{"compound": "orthorhombic Ga3 Ir2 Sr3", "space_group": "Cmcm, #63", "method": "DFT (r2SCAN)", "strontium 4d density of states at the Fermi energy per eV per strontium atom": 0.47, "iridium 5d density of states at the Fermi energy per eV per iridium atom": 0.54, "gallium 4s density of states at the Fermi energy per eV per gallium atom": 0.037, "gallium 4p density of states at the Fermi energy per eV per gallium atom": 0.63}
{"compound": "orthorhombic Cu2 Rh1 Sc6", "space_group": "Immm, #71", "method": "DFT (r2SCAN)", "scandium 3d density of states at the Fermi energy per eV per scandium atom": 0.82, "rhodium 4d density of states at the Fermi energy per eV per rhodium atom": 0.13, "copper 3d density of states at the Fermi energy per eV per copper atom": 0.089}
{"compound": "monoclinic La7 Sn3", "space_group": "C2/m, #12", "method": "DFT (r2SCAN)", "lanthanum 5d density of states at the Fermi energy per eV per lanthanum atom": 1.15, "lanthanum 4f density of states at the Fermi energy per eV per lanthanum atom": 0.13, "tin 5s density of states at the Fermi energy per eV per tin atom": 0.016, "tin 5p density of states at the Fermi energy per eV per tin atom": 0.25}
{"compound": "cubic Ge1 Ni1 Ru1 Zn1", "space_group": "F-43m, #216", "method": "DFT (r2SCAN)", "nickel 3d density of states at the Fermi energy per eV per nickel atom": 0.58, "ruthenium 4d density of states at the Fermi energy per eV per ruthenium atom": 0.73, "zinc 3d density of states at the Fermi energy per eV per zinc atom": 0.011, "germanium 4s density of states at the Fermi energy per eV per germanium atom": 0.047, "germanium 4p density of states at the Fermi energy per eV per germanium atom": 0.26}